Calculated properties

We ran DD-r2SCAN on Hf on Ga's site next to a vacancy of Ga in beta-Ga2O3 (C2/m) (on the Ga site with 4 O neighbours at a mean 1.84 Å and the Ga site with 4 O neighbours at a mean 1.84 Å, net spin 2 μB at charge 0 and 1 μB at charge -1) (remark: it has rearranged away from the named sites; one charge is never the lowest (negative U); the host also self-traps holes; such values missed their lab check) and found that its emission width at 0 K (hole capture at charge -1) is 0.58 eV.
We ran r2SCAN-D4//PBE0-D3(BJ) on the gas-phase reaction CH2CHNCCH2 → CH2CN + CH2CH (remark: not checked against measurements) and found that its reaction enthalpy at 298 K is 266.7 kJ/mol.
We ran harmonic transition-state theory on optB88-vdW//rev-vdW-DF2 on the elementary step SiH3Cl* → SiH2Cl* + H* on δ-phase Ni2Si(100) in the b < a < c axis setting (Ni termination) with Cl pre-adsorbed at 5.7 per nm² (A = 1.05 nm²) (remark: the same calculation in rev-vdW-DF2 missed its lab check on clean surfaces' barriers; the barrier may be too high, as the path starts above the reactants' lowest state) and found that its log10 of the backward rate constant in s⁻¹ (300 °C, per site at unit coverages) is 7.5 and its log10 of the reaction probability per collision from the gas (300 °C, if the layer doesn't block it) is 0.0.
We ran transition-state theory on ωB97M-V//r2SCAN+rVV10 with a CCSD(T) cluster correction on the reaction O-Sb(OEt)2* + H2O → O-Sb(OH)(OEt)* + EtOH (co-reactant's ligand exchange; following O-H* + Sb(OEt)3 → O-Sb(OEt)2* + EtOH; the grafted Sb is bonded to one O of the surface) on hydroxylated α-cristobalite SiO2(101) with 4.9 single silanols per nm² (surface supercell of 1.63 nm²) (remark: r2SCAN+rVV10 missed its lab check on barriers) and found that its log10 of the rate constant of crossing the barrier in s⁻¹ (from the adsorbed state, 300 °C) is 4.3 and its log10 of the rate constant of crossing the barrier in s⁻¹ (from the adsorbed state, 400 °C) is 5.5.
When a Ga atom (neighbours O at 1.82, 1.88 and 1.88 Å; H at 1.59 Å; nearest metal Zn at 2.82 Å; 1.59 Å from the defect) at interstitial H (charge -1; as H on metal; nearest metals Ga at 1.6 Å, Zn at 1.7 Å, Zn at 2.8 Å, Ga at 3.1 Å and Zn at 3.4 Å) in non-crystalline Ga-Zn oxide of metal composition Ga:Zn = 1:2 is calculated with r2SCAN ΔSCF (remark: not checked against measurements; a learned potential made the glass; usually not the lowest form at this charge; includes a lasting rearrangement of the glass; without the cell's charged background, about 0.2 eV higher per unit of positive charge), the core-level Ga 2p binding-energy shift (relative to its element's mean in the defect-free film) is -0.02 eV.
We ran CCSD(T)//ωB97X-D3(BJ) on the gas-phase dissociative electron attachment e⁻ + Ir(CO)(PMe3) → Ir(PMe3)⁻ + CO (remark: not checked against measurements; includes a large, rough spin-orbit shift; a ground state's spin is unsure) and found that its thermochemical threshold energy at 0 K is 1.79 eV.
We ran r²SCAN on a Zn atom (bonded to 4 O; 3.89 Å from the defect) at interstitial H (charge +1; as a hydroxyl; nearest metals Ga at 2.5 Å, In at 2.7 Å, Ga at 2.9 Å, In at 3.1 Å and Zn at 3.1 Å) in a-InGaZnO4 (cooling rate 3 K/ps) (remark: not checked against measurements; a learned potential made the glass; without the cell's charged background, about 0.2 eV higher per unit of positive charge; with the core hole its sign may differ) and found that its initial-state Zn 1s binding-energy shift (relative to its element's mean in the defect-free film) is -0.24 eV and its initial-state Zn 1s binding-energy shift (relative to the same atom without the defect) is -0.06 eV.
We ran RPBE on r2SCAN geometries on a Ge_V center in vanadium nitride VN (P-6m2) (remark: not checked against measurements) and found that its solution energy (against bulk Ge and bulk V) is 5.36 eV.
We ran optB88-vdW//rev-vdW-DF2 on the reaction ScCp3* → Sc(cyclo[CCHCHCHCH])Cp2* + H* on Sc/Si-terminated ScSi(010) (axes c < a < b) (remark: the same calculation in rev-vdW-DF2 missed its lab check) and found that its energy of the transition state relative to the gas-phase reactant is -1.68 eV.
When a Co_C center in cubic diamond (C) (total magnetic moment 2 μB for q = -1 and 3 μB for q = -2) is calculated with HISS (remark: such barriers missed their lab check, and real ones can be far lower), the classical capture barrier from the configuration-coordinate curves (electron capture at charge -1) is 0.96 eV and the Marcus capture barrier (electron capture at charge -1) is 0.94 eV.
We ran RPBE//rev-vdW-DF2 on the reaction Ru(acac)2(CO)2* → Ru(acac)(CO)2* + acac* on Al-terminated RuAl(100) precovered with 22.3 Ru per nm² (1.61 nm² cell, acac: acetylacetonate) (remark: the program warned about an electronic state; the search may have missed a lower arrangement of the layer; DFT didn't follow the whole path) and found that its activation barrier from the adsorbed reactant is 0.53 eV and its energy of the transition state relative to the gas-phase reactant is -1.18 eV.
When a surface Ga atom (bonded to 3 As, and to C of the adsorbate; 0.7 Å below the adsorbate-free surface's top heavy atom) beside intact adsorbed CO on clean (110) surface of In0.5Ga0.5As (surface coverage 0.69 nm⁻²) is calculated with HSE06 ΔSCF on r2SCAN+rVV10 geometries (remark: its lab check passed, but had no case like this; the alloy is an ordered stand-in; its calibration, in a metal, may not carry over), the core-level Ga 2p3/2 binding energy (from the vacuum level of the adsorbate-free surface, calibrated to one measured line) is 1122.07 eV.
When gaseous W(O)Me2 (name: dimethyloxotungsten) is calculated with binary-encounter-Bethe (BEB) theory on G0W0 levels//ωB97X-D3(BJ) (remark: not checked against measurements; a ground state's spin is unsure), the total electron-impact ionization cross section at 70 eV is 13.8 Å², the total electron-impact ionization cross section at 100 eV is 13.4 Å², the total electron-impact ionization cross section at 200 eV is 10.7 Å², the total electron-impact ionization cross section at 500 eV is 6.29 Å² and the total electron-impact ionization cross section at 1000 eV is 3.82 Å².
When an O atom (in C5HF6O2; bonded to C; accepting an H bond from O) of reacted hexafluoroacetylacetone (enol) (split into C5HF6O2 (on Hf) and H (on O)) on aminated m-HfO2(001) with 3.8 bridging NH2/nm² and 3.8 bridging OH/nm² (surface coverage 0.95 nm⁻²) is calculated with HSE06 ΔSCF on r2SCAN+rVV10 geometries (remark: not checked against measurements; the surface is metastable, as it has a lower form; other products may be lower), the core-level O 1s binding-energy shift (relative to O bonded to C in gaseous Hhfac) is -2.61 eV.
When migration of the Co interstitial in tetragonal rutile SnO2 (path: the lowest for long-range travel along one line, charge +3) is calculated with r²SCAN (remark: a change of spin could lower the barrier; not checked against measurements), the migration barrier is 1.01 eV and the migration volume (positive if pressure raises the barrier) is 4.0 Å³.
When the reaction SiH2I2* → SiHI2* + H* on Ni/Si-terminated NiSi(111) precovered with 2.6 PF3 per nm² (1.16 nm² cell) is calculated with harmonic transition-state theory on optB88-vdW//rev-vdW-DF2 (remark: the same calculation in rev-vdW-DF2 missed its lab check on clean surfaces' barriers; an adsorbed state may be short-lived; the barrier may be too high, as the path starts above the reactants' lowest state; the layer rearranges into a higher form than its reference, and a lower one may exist), the log10 of the backward rate constant in s⁻¹ (300 °C, per site at unit coverages) is -4.7.
We ran HSE06 on r2SCAN geometries on an O atom (bonded to 2 In and 1 Ga at 1.80 to 2.17 Å) in non-crystalline In-Ga oxide of metal composition In:Ga = 2:1 (defect-free quenched configuration #7) (remark: such values missed their lab check; a learned potential made the glass) and found that its quadrupole coupling C_Q of ¹⁷O is 5.78 MHz.
We ran r2SCAN on r2SCAN+rVV10 geometries on the reaction Si-Si + H2S → Si-SH + H-Si of one molecule with one Si-Si bond in hydrogenated amorphous silicon (a-Si:H) containing 10% hydrogen (H12Si108 supercell) (at one 2.45 Å bond picked for a low product, with the attacked Si bonded to 1 H and 3 Si, and the leaving Si to 4 Si at angles of 109°, 119° and 122° to the bond) (remark: the same calculation in r2SCAN+rVV10 missed its lab check on reaction energies; a learned potential made the glass; some cells of the glass have a lower form; includes a settling of the glass itself) and found that its reaction energy (from the free gas and the empty glass, negative if favourable) is -1.64 eV.
When an In atom (bonded to 6 O; 3.40 Å from the defect) at an O vacancy with one H 3.5 Å away (charge -1; as H on metal; the missing O was bonded to 1 Ga and 3 Zn; the metals nearest to the vacant site are Zn at 1.5 Å, Ga at 1.7 Å, Zn at 2.0 Å, In at 3.3 Å and Ga at 3.5 Å) in amorphous In-Ga-Zn oxide (In:Ga:Zn = 3:2:1) is calculated with HSE06 on r2SCAN geometries (remark: such values missed their lab check, which had only other elements; a learned potential made the glass; metals trap two of the electrons, and in HSE06 such forms are almost never as stable as charge +1), the quadrupole coupling C_Q of ¹¹⁵In is 252 MHz.
We ran PBE0-D3(BJ) on r2SCAN+rVV10 geometries on the reaction Al-O + H2 → Al-H + H-O of one molecule with one Al-O bond in amorphous Al3O3N (at one 1.74 Å bond picked for a low transition state, with the attacked Al bonded to 3 O and 1 N, and the leaving O to 3 Al at angles of 117° and 126° to the bond) (remark: barely checked against measurements; a learned potential made the glass; probably about 0.2 eV too low, to judge by coupled cluster on molecules; the search is unsure in glasses with a metal; the attacked bond doesn't fully break) and found that its transition-state energy (relative to the free gas and the empty glass) is 1.18 eV and its activation barrier (from the molecule's lowest state beside the bond) is 0.70 eV.
We ran transition-state theory on HSE06-D3(BJ)//r2SCAN+rVV10 with a ωB97M-V cluster correction on the etch step (*Ge)2(*GeH)Ge(OH) + H2O(g) → (*Ge)2Ge(OH)2 + *GeH2 (H2O breaking the Ge-Ge dimer bond) on hydrogen-passivated Ge(100)-2×1 surface with one hydrogen atom on each dimer atom (in-plane cell area of 1.28 nm²) (remark: r2SCAN+rVV10 missed its lab check on barriers) and found that its log10 of the rate of crossing the barrier in s⁻¹ (from the gas at 1 Torr, per free site, 25 °C) is -13.1, its log10 of the rate of crossing the barrier in s⁻¹ (from the gas at 1 Torr, per free site, 250 °C) is -6.5, its log10 of the rate of crossing the barrier in s⁻¹ (from the gas at 1 Torr, per free site, 600 °C) is -2.9, its log10 of the rate constant of crossing the barrier in s⁻¹ (from the adsorbed state, 25 °C) is -10.2, its log10 of the rate constant of crossing the barrier in s⁻¹ (from the adsorbed state, 250 °C) is -0.8 and its log10 of the rate constant of crossing the barrier in s⁻¹ (from the adsorbed state, 600 °C) is 4.2.
We ran r2SCAN+rVV10 on rev-vdW-DF2 geometries on an ordered monolayer of the carboxylic acid C7H5F9O2 (R-COOH → RCOO* + ½ H2, R = 1H,1H,2H,2H-perfluorohexyl) on bare Ta(110) substrate (Γ = 3.72 molecules nm⁻², 2/cell) (remark: not checked against measurements; a carboxylate has bent over, and binds through its carbon too) and found that its reaction energy per molecule (from the uncoated surface and the gas, negative if favourable) is -4.34 eV.
We ran HSE06-D3(BJ)//r2SCAN+rVV10 on the reaction O-H* + Sb(NMe2)3 → O-Sb(NMe2)2* + HNMe2 (first ligand exchange) on OH-terminated α-Al2O3(0001) with a bridging-OH coverage of 15.3 per nm² (surface supercell of 1.37 nm²) (remark: r2SCAN+rVV10 missed its lab check on barriers; includes a rearrangement after desorption) and found that its overall barrier (largest rise from any state to a later one, desorption included) is 0.74 eV.
When monoclinic (P21/c) Hf0.5Zr0.5O2 with Ho on 18.8% of the cation sites and compensating vacancies on 4.69% of the O sites (stress-free, one quasi-random Hf13Zr13Ho6O61 cell) is calculated with PBEsol (remark: not checked against measurements), the mean optical permittivity is 4.89.